{"formula": "TlIn2AlF6", "sg": "P-1", "xc": "DFT-r2SCAN", "splitting of the top two valence bands [eV]": 0.70}
{"formula": "C7H5BrO3", "sg": "P-1", "xc": "r2SCAN+rVV10", "splitting of the top two valence bands [eV]": 0.09}
{"formula": "VCs3S4", "sg": "Pnma", "xc": "r2SCAN+rVV10", "splitting of the top two valence bands [eV]": 0.00}
{"formula": "DyTb5N6", "sg": "C2/m", "xc": "DFT-r2SCAN", "splitting of the top two valence bands [eV]": 0.00}
{"formula": "Na2Sc2ThTe6", "sg": "C2/m", "xc": "r2SCAN+rVV10", "splitting of the top two valence bands [eV]": 0.00}
{"formula": "KRbSiS3", "sg": "C2/m", "xc": "r2SCAN+rVV10", "splitting of the top two valence bands [eV]": 0.00}
{"formula": "Np3Tl2LiO12", "sg": "R-3m", "xc": "DFT-r2SCAN", "splitting of the top two valence bands [eV]": 0.36}
{"formula": "MgAgPO4", "sg": "I-4", "xc": "DFT-r2SCAN", "splitting of the top two valence bands [eV]": 0.39}
{"formula": "YTlK2O4", "sg": "P2/m", "xc": "DFT-r2SCAN", "splitting of the top two valence bands [eV]": 0.01}
{"formula": "H5BNCl", "sg": "Cmc21", "xc": "r2SCAN+rVV10", "splitting of the top two valence bands [eV]": 0.45}
{"formula": "C5H5CuIN3O2", "sg": "P21/c", "xc": "r2SCAN+rVV10", "splitting of the top two valence bands [eV]": 0.00}
{"formula": "Ag8GeS6", "sg": "Pmn21", "xc": "DFT-r2SCAN", "splitting of the top two valence bands [eV]": 0.04}